a Si vacancy near the interface of Al2O3 on Si(001), 3.0 Å into the Si from interface 2, the lower (001) face of Si against Al2O3, at a site bonded to 4 Si by HSE06 (remark: one site in one model; a broken-symmetry spin state; this method missed its lab check) => transition level above valence band of Si (0/-1) 0.69 eV, transition level below conduction band of Si (0/-1) 0.44 eV, transition level above valence band of amorphous Al2O3 (0/-1) 4.10 eV, transition level below conduction band of amorphous Al2O3 (0/-1) 1.33 eV
N vacancy near the Si₃N₄-on-Si(001) interface after H addition to the defect, 3.7 Å deep in a-Si₃N₄, measured from interface 1 by HISS (remark: one site in one model; one charge is only metastable; the same calculation in HSE06 missed its lab check) => transition level above valence band of Si (0/-1) 2.84 eV
near-interface Si vacancy, HfO₂/SiO₂ on (110) Si, 0.8 Å into the Si from interface 1, the upper (110) face of Si against SiO2, at a site bonded to 1 O + 3 Si by TASK (remark: one site in one model; one charge is only metastable; includes a wider rearrangement of the stack; the carrier is trapped on other atoms nearby; the same calculation in HSE06 missed its lab check) => transition level above valence band of Si (0/-1) 1.19 eV, transition level above valence band of Si (-1/-2) 1.75 eV
interstitial O near the Si(001)/Si₂N₂O interface, amorphous Si₂N₂O layer, 4.4 Å away from interface 1, bonded to 2 silicon atom(s) when the charge is 0 and 3 when it is -2 by r²SCAN (remark: one site in one model; one charge is only metastable; includes a wider rearrangement of the stack; not converged with the cell's size; the same calculation in HSE06 missed its lab check) => transition level above valence band of Si (0/-2) 1.21 eV
interstitial F near the Si(001)/Si₄O₅N₂ interface, amorphous Si₄O₅N₂ layer, 0.6 Å away from interface 2, bonded to 1 silicon atom(s) when the charge is +1 and 1 when it is -1 by r²SCAN (remark: one site in one model; one charge is only metastable; includes a wider rearrangement of the stack; its rebonding leaves an atom further out short of a bond; the defect moves or rebonds away from this site; the same calculation in HSE06 missed its lab check) => transition level above valence band of Si (0/-1) 0.87 eV
B_Si + H near the HfO₂/Si(001) interface, in the silicon, 3.1 Å away from interface 1 with HfO₂, top (001) face by r²SCAN (remark: one site in one model; one charge is only metastable; the passivant doesn't stay bonded at the defect; its depth differs with its charge; the same calculation in HSE06 missed its lab check) => transition level above valence band of Si (0/-1) 1.18 eV, transition level above valence band of Si (0/-2) 1.24 eV
V_O near an interface of Hf₀.₅Zr₀.₅O₂/SiO₂/Si(001), lower Si(001)/a-SiO₂ interface (interface 4), 1.0 Å into the a-SiO₂, site bonded to 2 Si by HISS (remark: one site in one model; one charge is only metastable; the same calculation in HSE06 missed its lab check) => transition level above valence band of Si (+1/0) -0.81 eV
regular Si-Si bond + 2 Cl, SiO₂/Si(001) interface, model 2, Si side of interface 1, d = 1.9 Å by HSE06 (remark: one site in one model; one charge is only metastable; the defect moves or rebonds away from this site; its depth differs with its charge; this method missed its lab check) => transition level above valence band of Si (0/-1) 1.54 eV, transition level above valence band of Si (0/-2) 1.52 eV, transition level above valence band of Si (-1/-2) 1.50 eV